## Rb3LuSi2O7 (space group P63/mmc)
r²SCAN results
energy of formation: -2.90 eV per atom

## thallium bismuth magnesium oxide TlBiMg₂O₆ (space group R3)
r²SCAN results
energy of formation: -1.73 eV per atom

## strontium copper fluoride Sr₂CuF₆ (space group I4/mmm)
r²SCAN results
energy of formation: -3.37 eV per atom

## Mg-Cu-Al compound MgCu₆Al₂ (space group C2/c)
r²SCAN results
energy of formation: -0.13 eV per atom

## Y-Co-Ni compound Y₃Co₂Ni₇ (space group R3̄m)
r²SCAN results
energy of formation: -0.28 eV per atom

## Ti₆BSb₂ (space group P6̄2m)
r²SCAN results
energy of formation: -0.60 eV per atom

## Ni-Ag-Al compound Ni₂AgAl₃ (space group P4/mmm)
r²SCAN results
energy of formation: -0.46 eV per atom

## Pd-Ag-Zn compound Pd₅Ag₄Zn (space group P4/mmm)
r²SCAN results
energy of formation: -0.19 eV per atom